DFT results

According to r2SCAN meta-GGA, an O atom (bonded to 1 Ga and 3 Zn; to 1 Ga and 2 Zn without the defect; 3.71 Å from the defect) at interstitial H (charge +1; as a hydroxyl; nearest metals Ga at 2.4 Å, Ga at 2.4 Å, Zn at 2.4 Å, Ga at 2.8 Å and Zn at 3.1 Å) in amorphous In-Ga-Zn oxide (In:Ga:Zn = 1:4:1) (remark: not checked against measurements; a learned potential made the glass; without the cell's charged background, about 0.2 eV higher per unit of positive charge; with the core hole its sign may differ) has an O 1s XPS binding energy shift (initial-state approximation) referenced to the mean of all O sites in the defect-free film of 0.51 eV and a change in the atom's initial-state O 1s binding energy on introducing the defect of 0.59 eV.
At the r2SCAN meta-GGA level, an O atom (bonded to 1 In, 1 Ga and 1 Zn; 3.76 Å from the defect) at an O vacancy (charge +2; the missing O was bonded to 2 In, 1 Ga and 1 Zn; nearest metals Zn at 2.2 Å, Ga at 2.3 Å, In at 2.5 Å, In at 2.5 Å and Ga at 3.2 Å) in amorphous In-Ga-Zn oxide (In:Ga:Zn = 4:1:1) (remark: not checked against measurements; a learned potential made the glass; includes a lasting rearrangement of the glass; without the cell's charged background, about 0.2 eV higher per unit of positive charge; with the core hole its sign may differ) shows an O 1s XPS binding energy shift (initial-state approximation) referenced to the mean of all O sites in the defect-free film of -0.28 eV and a change in the atom's initial-state O 1s binding energy on introducing the defect of -0.12 eV.
According to r2SCAN meta-GGA, an O atom (bonded to 1 In and 3 Zn; 2.84 Å from the defect) at interstitial H (charge +1; as a hydroxyl; nearest metals Zn at 2.2 Å, Zn at 2.4 Å, Zn at 2.5 Å, Zn at 2.6 Å and Zn at 3.0 Å) in indium zinc oxide (amorphous, 1 In per 5 Zn) (remark: not checked against measurements; a learned potential made the glass; includes a lasting rearrangement of the glass; without the cell's charged background, about 0.2 eV higher per unit of positive charge; with the core hole its sign may differ) has an O 1s XPS binding energy shift (initial-state approximation) referenced to the mean of all O sites in the defect-free film of -0.10 eV and a change in the atom's initial-state O 1s binding energy on introducing the defect of 0.14 eV.
According to r2SCAN meta-GGA, an O atom (bonded to 2 In and 1 Ga; 3.98 Å from the defect) at an O vacancy (charge +2; the missing O was bonded to 1 In, 2 Ga and 1 Zn; nearest metals Zn at 2.4 Å, Ga at 2.5 Å, In at 2.8 Å, Ga at 2.9 Å and Ga at 3.5 Å) in amorphous In-Ga-Zn oxide (In:Ga:Zn = 3:2:1) (remark: not checked against measurements; a learned potential made the glass; without the cell's charged background, about 0.2 eV higher per unit of positive charge; with the core hole its sign may differ) has an O 1s XPS binding energy shift (initial-state approximation) referenced to the mean of all O sites in the defect-free film of -0.40 eV and a change in the atom's initial-state O 1s binding energy on introducing the defect of 0.24 eV.
At the r2SCAN meta-GGA level, an O atom (bonded to 2 In and 1 Zn; 3.71 Å from the defect) at interstitial H (charge +1; as a hydroxyl; nearest metals Zn at 2.4 Å, Zn at 2.4 Å, In at 2.6 Å, Ga at 2.7 Å and In at 2.9 Å) in amorphous In-Ga-Zn-O (In:Ga:Zn = 5:1:6) (remark: not checked against measurements; a learned potential made the glass; without the cell's charged background, about 0.2 eV higher per unit of positive charge; with the core hole its sign may differ) shows an O 1s XPS binding energy shift (initial-state approximation) referenced to the mean of all O sites in the defect-free film of 0.04 eV and a change in the atom's initial-state O 1s binding energy on introducing the defect of 0.10 eV.
At the r2SCAN meta-GGA level, an O atom (bonded to 1 In and 3 Zn; 3.87 Å from the defect) at interstitial H (charge +1; as a hydroxyl; nearest metals Zn at 2.3 Å, Zn at 2.4 Å, Zn at 2.5 Å, Zn at 2.6 Å and In at 2.8 Å) in amorphous In-Ga-Zn-O (In:Ga:Zn = 1:3:6) (remark: not checked against measurements; a learned potential made the glass; includes a lasting rearrangement of the glass; without the cell's charged background, about 0.2 eV higher per unit of positive charge; with the core hole its sign may differ) shows an O 1s XPS binding energy shift (initial-state approximation) referenced to the mean of all O sites in the defect-free film of 0.58 eV and a change in the atom's initial-state O 1s binding energy on introducing the defect of 0.30 eV.
At the r2SCAN meta-GGA level, an O atom (bonded to 1 Ga and 2 Zn; 2.86 Å from the defect) at interstitial H (charge -1; as H on metal; nearest metals Ga at 1.6 Å, Zn at 1.7 Å, Zn at 2.7 Å, Ga at 2.7 Å and Ga at 3.2 Å) in gallium zinc oxide (amorphous, 1 Ga per 1 Zn) (remark: not checked against measurements; a learned potential made the glass; usually not the lowest form at this charge; includes a lasting rearrangement of the glass; without the cell's charged background, about 0.2 eV higher per unit of positive charge; with the core hole its sign may differ) shows an O 1s XPS binding energy shift (initial-state approximation) referenced to the mean of all O sites in the defect-free film of 0.10 eV and a change in the atom's initial-state O 1s binding energy on introducing the defect of 0.23 eV.
At the r2SCAN meta-GGA level, an O atom (bonded to 2 Ga and 1 Zn; 2.97 Å from the defect) at an O vacancy (charge 0; the missing O was bonded to 2 Ga and 1 Zn; nearest metals Ga at 1.6 Å, Ga at 1.8 Å, Zn at 2.5 Å, Zn at 3.0 Å and Zn at 3.4 Å) in gallium zinc oxide (amorphous, 1 Ga per 5 Zn) (remark: not checked against measurements; a learned potential made the glass; with the core hole its sign may differ) shows an O 1s XPS binding energy shift (initial-state approximation) referenced to the mean of all O sites in the defect-free film of 0.04 eV and a change in the atom's initial-state O 1s binding energy on introducing the defect of -0.09 eV.